Computed values

According to r²SCAN+rVV10, a slab model of the monoclinic ZrO₂ (1̄11) surface (P21/c, free-standing, 6 cation layers) (bare, doped with 1 Hf for Zr per 44 Å² cell, dopants in the second cation layer) (remark: not checked against measurements) has an average effective coordination number (ECN) of hafnium atoms of 6.8, an average Hf bond length of 2.129 Å, an average atoms-in-molecules (AIM) charge on hafnium of 2.66 e and an average change in host bond vectors far from the dopant sites of 0.01 Å.